Compound & Symmetry & Functional & Remark & Volume per atom [Å^3/atom] \\
\hline
SnGe & P63/mmc & GFN1-xTB (tight binding) & doubtful: it relaxed to a cell whose proportions differ from the given one's by over 8% & 21.4 \\
FePd$_{6}$In & P4/mmm & GGA-PBE & - & 15.6 \\